Hf₂Se [No. 164] was studied in r2SCAN meta-GGA, where its rigidity modulus equals 44 GPa and its Young's modulus E equals 118 GPa. Ca₂LaN₂ [No. 166] was studied in r2SCAN meta-GGA, where its rigidity modulus equals 17 GPa and its Young's modulus E equals 46 GPa. Within r2SCAN+U, CdAu₂O₄ [No. 88] is found to have a rigidity modulus of 50 GPa and a Young's modulus E of 132 GPa. Li2CuW2O8 [P-1] was studied in r2SCAN+U, where its rigidity modulus equals 54 GPa and its Young's modulus E equals 135 GPa. Hf₂ZrC₂ [No. 12] was studied in r2SCAN meta-GGA, where its rigidity modulus equals 120 GPa and its Young's modulus E equals 293 GPa. Within r2SCAN+rVV10, Sn₃O₄ [No. 14] is found to have a rigidity modulus of 35 GPa and a Young's modulus E of 81 GPa. Within r2SCAN meta-GGA, La₂Pd₃Al₂ [No. 63] is found to have a rigidity modulus of 19 GPa and a Young's modulus E of 53 GPa. Ag₂ZnGeTe₄ [No. 82] was studied in r2SCAN+rVV10, where its rigidity modulus equals 16 GPa and its Young's modulus E equals 44 GPa.